Simulation summary

crystal, space group, method, result
monoclinic Al1 La2 Sc1, P21/m, r2SCAN meta-GGA, nearest neighbours (Sc–Al) 3.06 Å; nearest neighbours (La–Al) 3.17 Å
monoclinic Bi3 In1 S6, P21/m, r²SCAN+rVV10, nearest neighbours (In–S) 2.52 Å; nearest neighbours (Bi–S) 2.59 Å
monoclinic Cl9 Cs3 Cu1 Mn2, C2/m, r²SCAN+U+rVV10, nearest neighbours (Cu–Cl) 2.36 Å; nearest neighbours (Mn–Cl) 2.42 Å; nearest neighbours (Cs–Cl) 3.42 Å
orthorhombic Hf1 Mn1 Se3, Ama2, r²SCAN+rVV10, nearest neighbours (Hf–Se) 2.50 Å; nearest neighbours (Mn–Se) 2.54 Å